First-principles data

tetragonal chromium dihydride (CrH$_2$) (space group I4/mmm) | r2SCAN meta-GGA | mean on site force constant (Cr): 143 N/m | mean on site force constant (H): 65 N/m
tetragonal Al$_4$ThC$_4$ (space group I4/m), negative charge carriers (e⁻) | r²SCAN + spin-orbit coupling (remark: The undoped crystal's own electrons and holes change the coefficient by 10 μV/K or more up to 10¹⁹ per cm³ at 300 K, up to 10²⁰ at 600 K and up to 10²⁰ at 900 K, and the second set's often at heavier doping and lower temperature too. Those values hang on the gap, and on giving electrons and holes the same relaxation time. r2SCAN usually makes a gap too narrow. HSE06 gives these bands a gap of 0.35 eV) | Seebeck coefficient at 900 K (doping 1e+18 per cm³): -58 μV/K | Seebeck coefficient at 900 K (doping 1e+19 per cm³): -67 μV/K | Seebeck coefficient at 900 K (doping 1e+20 per cm³): -132 μV/K | Seebeck coefficient at 900 K (doping 1e+21 per cm³): -78 μV/K
trigonal CaAs$_2$O$_6$ (space group P$\bar{3}$1m), at T = 600 K | r2SCAN meta-GGA | cubic forces at classical thermal displacements percent of harmonic: 15 | four phonon percent of heat carrying phonons scattering: 7 | tunnelling percent of conductivity: 6
tetragonal strontium hafnate (SrHfO$_3$) (space group P4/mbm), negative charge carriers (e⁻) | HSE06 + spin-orbit coupling | Seebeck coefficient at 300 K (doping 1e+18 per cm³): -425 μV/K | Seebeck coefficient at 300 K (doping 1e+19 per cm³): -236 μV/K | Seebeck coefficient at 300 K (doping 1e+20 per cm³): -102 μV/K | Seebeck coefficient at 300 K (doping 1e+21 per cm³): -32 μV/K
tetragonal Sn$_2$CdMgAs$_4$ (space group I$\bar{4}$) | HSE06 + spin-orbit coupling | undoped conductivity over relaxation time (a, 600 K): 0.0012 ×10¹⁸ per Ω m s | undoped conductivity over relaxation time (a, 900 K): 0.032 ×10¹⁸ per Ω m s | undoped conductivity over relaxation time (c, 600 K): 0.0012 ×10¹⁸ per Ω m s | undoped conductivity over relaxation time (c, 900 K): 0.032 ×10¹⁸ per Ω m s
orthorhombic SrScO$_4$B (space group Pnma) | HSE06 hybrid DFT | electronic permittivity: 3.14 | refractive index: 1.77 | birefringence: 0.034 | reflectance below the gap: 0.078 | electronic polarisability: 8.72 Å³ per formula unit
rhombohedral ZrLi$_2$TeO$_6$ (space group R3) | r2SCAN meta-GGA | highest phonon frequency: 835 cm-1 | highest longitudinal phonon frequency at gamma: 831 cm-1 | mean phonon frequency: 389 cm-1 | Debye temperature of the mean phonon frequency: 745 K | widest phonon gap: 110 cm-1 | zero point energy: 72.3 meV/atom
LiIrF6 (space group R-3) | r2SCAN meta-GGA (remark: without LO-TO splitting) | highest zone-center phonon frequency: 671 cm⁻¹
tetragonal ZnCdMg$_2$S$_4$ (space group I$\bar{4}$2m), negative charge carriers (e⁻) | HSE06 + spin-orbit coupling | Seebeck coefficient at 900 K (doping 1e+18 per cm³): -452 μV/K | Seebeck coefficient at 900 K (doping 1e+19 per cm³): -259 μV/K | Seebeck coefficient at 900 K (doping 1e+20 per cm³): -99 μV/K
tetragonal lithium oxide (Li$_2$O) (space group P4$_2$/mnm) | r2SCAN meta-GGA | highest polar longitudinal frequency: 780 cm-1
monoclinic AlB$_{12}$C$_2$ (space group Cm) | r²SCAN and HSE06 | static dielectric constant: 15
orthorhombic Cd$_2$MgS$_3$ (space group Cmc2$_1$), at T = 300 K | r2SCAN meta-GGA | median free path (heat carriers): 180 nm | median speed (heat carriers): 2.0 km/s | median lifetime (heat carriers): 84 ps
Sr$_5$As$_3$O$_{12}$F apatite | r2SCAN meta-GGA (remark: without LO-TO splitting) | highest zone-center phonon frequency: 876 cm⁻¹
hexagonal lanthanum oxide (space group P$\bar{3}$m1), inner-shell 3d5/2 electrons of La atoms | HSE06 hybrid DFT | binding energy from the valence band top: 826.70 eV
orthorhombic GeB$_3$ (space group Imma) | r2SCAN meta-GGA | percent change of axes for 1 percent of volume (a): 0.39 | percent change of axes for 1 percent of volume (b): 0.31 | percent change of axes for 1 percent of volume (c): 0.30
tetragonal RbAlN$_4$H$_8$ (space group P4/n), hole-type charge carriers | r²SCAN + spin-orbit coupling (remark: The holes are so heavy that they may hop rather than move in bands, which the calculation assumes) | Seebeck coefficient at 300 K (doping 1e+18 per cm³): 761 μV/K | Seebeck coefficient at 300 K (doping 1e+19 per cm³): 563 μV/K | Seebeck coefficient at 300 K (doping 1e+20 per cm³): 364 μV/K | Seebeck coefficient at 300 K (doping 1e+21 per cm³): 166 μV/K